Simulation summary

interstitial O near the interface of SiO2 on Si(110), 4.8 Å into the amorphous SiO2 from interface 1, bonded to 2 Si at charge 0, bonded to 2 Si at charge -2 by DFT-HSE06 (remark: one site in one model; the defect moves or rebonds away from this site) => total spin magnetic moment (q = 0) 0.00 μB, nearest-neighbor distance of the O atom, to Si, charge state 0 1.617 Å, atomic charge of O in the intrinsic atomic orbital basis, charge state 0 -0.92 e
MgZnO₂ (space group Pmc2₁), Coᵢ center, an ordered alloy by r²SCAN with HSE06 band edges (remark: a lower state may be missing; less sure for a partly filled d or f shell; the host's gap may be too narrow) => (+1/0) CTL above the VBM 3.73 eV, (+1/0) CTL below the CBM 0.13 eV
tetragonal SrTiO₃ (space group I4/mcm), Au_Ti center, net spin 0 μB at charge +1 and 1 μB at charge 0 by DFT-r2SCAN (remark: one charge is never the lowest (negative U); depends on the cell's size; may include a distortion of the host itself; such energies were too low in their lab check) => E_opt (vertical), electron photoionization to the conduction band from charge 0 2.03 eV, photon energy of vertical emission on hole capture at charge 0, if radiative 0.27 eV
free-standing TiS₃ monolayer with an H adatom by r²SCAN+rVV10 => preferred charge state when the Fermi level lies at the middle of the band gap 1 e
pristine α-Al₂O₃(11̄02), etch step Cl2(g) → Cl (on 1 Al) + Cl (on 1 O) (Cl2 breaking its Cl-Cl bond), 1.22 nm² cell by r²SCAN+rVV10 => pre-reaction highest occupied energy level of the slab with respect to vacuum -6.57 eV, slab conduction band minimum (CBM) including surface states, relative to vacuum, before reaction -1.81 eV, dipole change Δμ per cell along the outward surface normal (TS minus starting surface) -0.23 e Å
N on O's site in amorphous In-Ga oxide (In:Ga = 1:5), mean over sites by DFT-r2SCAN (remark: a learned potential made the glass; not checked against measurements, and a related check on crystals missed; the RPA puts such levels lower in energy) => (+1/-1) CTL below the CBM 1.00 eV
the aqueous cleavage of the Si-Si bond of Si(SiH3)(OH)2-SiH3 (a cluster model of silicon) by HF2⁻, 2 further explicit waters, etchant at 1 mol/L, associative path by B3LYP-D4/C-PCM (remark: this method missed its lab check) => ΔG at 25 °C from the lower to the upper of the two points defining the ωB97M-V barrier 73.0 kJ mol⁻¹
gas-phase oxidative addition MoHCp(CO)2 + Si2H6 → MoH(SiH3)2Cp(CO)2 by ωB97X-D3(BJ) => Si–Si distance of the broken bond in the product 2.95 Å, Mayer index of the scissile Si–Si bond after cleavage, in the product 0.14, length of the newly formed Mo–Si bond in the product 2.52 Å, Hirshfeld partial charge on Mo in the reaction product 0.25 e